{"formula": "LaCu2GaAl", "sg": "I-4m2, no. 119", "xc": "DFT (r2SCAN)", "Ga 4s PDOS per atom integrated over occupied states": 1.2, "mean energy of the filled gallium 4s states measured from the Fermi level [eV]": -6.36, "Ga 4p PDOS per atom integrated over occupied states": 2.5, "mean energy of the filled gallium 4p states measured from the Fermi level [eV]": -2.84, "Al 3p PDOS per atom integrated over occupied states": 2.3, "mean energy of the filled aluminum 3p states measured from the Fermi level [eV]": -2.96}
{"formula": "URhAl", "sg": "P-62m, no. 189", "xc": "DFT (r2SCAN)", "Al 3p PDOS per atom integrated over occupied states": 1.9, "mean energy of the filled aluminum 3p states measured from the Fermi level [eV]": -2.81}
{"formula": "Fe3Pu(BO3)4", "sg": "C2, no. 5", "xc": "r²SCAN+U", "Fe 3d PDOS per atom integrated over occupied states": 5.6, "occupied Fe 3d band center relative to the valence band maximum [eV]": -7.29, "Pu 6d PDOS per atom integrated over occupied states": 1.1, "occupied Pu 6d band center relative to the valence band maximum [eV]": -5.07, "Pu 5f PDOS per atom integrated over occupied states": 5.2, "occupied Pu 5f band center relative to the valence band maximum [eV]": -0.59}
{"formula": "Cu13Ge2", "sg": "P-1, no. 2", "xc": "DFT (r2SCAN)", "Cu 3d PDOS per atom integrated over occupied states": 9.8, "mean energy of the filled copper 3d states measured from the Fermi level [eV]": -3.23, "Ge 4s PDOS per atom integrated over occupied states": 1.6, "mean energy of the filled germanium 4s states measured from the Fermi level [eV]": -9.20, "Ge 4p PDOS per atom integrated over occupied states": 3.4, "mean energy of the filled germanium 4p states measured from the Fermi level [eV]": -4.52}
{"formula": "Nb6SnSb", "sg": "Amm2", "xc": "DFT (r2SCAN)", "Sb 5s PDOS per atom integrated over occupied states": 1.4, "mean energy of the filled antimony 5s states measured from the Fermi level [eV]": -10.92, "Sb 5p PDOS per atom integrated over occupied states": 3.4, "mean energy of the filled antimony 5p states measured from the Fermi level [eV]": -4.40}
{"formula": "C14H13AgBF4N5", "sg": "P-1, no. 2", "xc": "r²SCAN+rVV10", "Ag 4d PDOS per atom integrated over occupied states": 9.8, "occupied Ag 4d band center relative to the valence band maximum [eV]": -2.18, "B 2p PDOS per atom integrated over occupied states": 0.8, "occupied B 2p band center relative to the valence band maximum [eV]": -6.48, "C 2p PDOS per atom integrated over occupied states": 2.7, "occupied C 2p band center relative to the valence band maximum [eV]": -5.37}
{"formula": "MgNi6Si6", "sg": "P6/mmm, no. 191", "xc": "DFT (r2SCAN)", "Ni 3d PDOS per atom integrated over occupied states": 8.9, "mean energy of the filled nickel 3d states measured from the Fermi level [eV]": -2.92, "Si 3p PDOS per atom integrated over occupied states": 3.0, "mean energy of the filled silicon 3p states measured from the Fermi level [eV]": -5.00}
{"formula": "SrPd7Sb2P2", "sg": "C2/m", "xc": "DFT (r2SCAN)", "Pd 4d PDOS per atom integrated over occupied states": 9.3, "mean energy of the filled palladium 4d states measured from the Fermi level [eV]": -3.42, "Sb 5s PDOS per atom integrated over occupied states": 1.7, "mean energy of the filled antimony 5s states measured from the Fermi level [eV]": -9.65, "Sb 5p PDOS per atom integrated over occupied states": 3.2, "mean energy of the filled antimony 5p states measured from the Fermi level [eV]": -4.03}
{"formula": "Co2TaGa", "sg": "P6_3/mmc, no. 194", "xc": "DFT (r2SCAN)", "Co 3d PDOS per atom integrated over occupied states": 7.8, "mean energy of the filled cobalt 3d states measured from the Fermi level [eV]": -2.46, "Ta 5d PDOS per atom integrated over occupied states": 4.0, "mean energy of the filled tantalum 5d states measured from the Fermi level [eV]": -2.68, "Ga 4s PDOS per atom integrated over occupied states": 1.2, "mean energy of the filled gallium 4s states measured from the Fermi level [eV]": -7.48}
{"formula": "ZnSb2F8", "sg": "C2/m", "xc": "r²SCAN+rVV10", "F 2p PDOS per atom integrated over occupied states": 5.6, "occupied F 2p band center relative to the valence band maximum [eV]": -3.69}
{"formula": "Sr2Ag4InGe3", "sg": "P-4m2, no. 115", "xc": "DFT (r2SCAN)", "Ge 4s PDOS per atom integrated over occupied states": 1.6, "mean energy of the filled germanium 4s states measured from the Fermi level [eV]": -8.35, "Ge 4p PDOS per atom integrated over occupied states": 3.4, "mean energy of the filled germanium 4p states measured from the Fermi level [eV]": -2.41}
{"formula": "ordered KBr0.625Cl0.375", "sg": "R-3m, no. 166", "xc": "r²SCAN+rVV10", "K 3p PDOS per atom integrated over occupied states": 6.0, "occupied K 3p band center relative to the valence band maximum [eV]": -11.37, "Br 4p PDOS per atom integrated over occupied states": 5.8, "occupied Br 4p band center relative to the valence band maximum [eV]": -0.47, "Cl 3p PDOS per atom integrated over occupied states": 5.8, "occupied Cl 3p band center relative to the valence band maximum [eV]": -0.94}
{"formula": "PmZnSbO", "sg": "P4/nmm", "xc": "DFT (r2SCAN)", "Pm 5d PDOS per atom integrated over occupied states": 1.4, "occupied Pm 5d band center relative to the valence band maximum [eV]": -4.70, "Zn 3d PDOS per atom integrated over occupied states": 10, "occupied Zn 3d band center relative to the valence band maximum [eV]": -7.87, "Sb 5s PDOS per atom integrated over occupied states": 1.7, "occupied Sb 5s band center relative to the valence band maximum [eV]": -9.62}
{"formula": "Nb12RuIn3", "sg": "Pmmm, no. 47", "xc": "DFT (r2SCAN)", "Nb 4d PDOS per atom integrated over occupied states": 4.2, "mean energy of the filled niobium 4d states measured from the Fermi level [eV]": -1.91, "Ru 4d PDOS per atom integrated over occupied states": 7.1, "mean energy of the filled ruthenium 4d states measured from the Fermi level [eV]": -2.70, "In 5s PDOS per atom integrated over occupied states": 1.0, "mean energy of the filled indium 5s states measured from the Fermi level [eV]": -6.56}
{"formula": "Rb2LuScS4", "sg": "P-3m1, no. 164", "xc": "r²SCAN+rVV10", "S 3p PDOS per atom integrated over occupied states": 5.0, "occupied S 3p band center relative to the valence band maximum [eV]": -1.74}
{"formula": "LaCoSi3", "sg": "Cmmm, no. 65", "xc": "DFT (r2SCAN)", "La 5d PDOS per atom integrated over occupied states": 2.4, "mean energy of the filled lanthanum 5d states measured from the Fermi level [eV]": -2.76, "La 4f PDOS per atom integrated over occupied states": 0.2, "mean energy of the filled lanthanum 4f states measured from the Fermi level [eV]": -1.91, "Co 3d PDOS per atom integrated over occupied states": 8.0, "mean energy of the filled cobalt 3d states measured from the Fermi level [eV]": -1.76}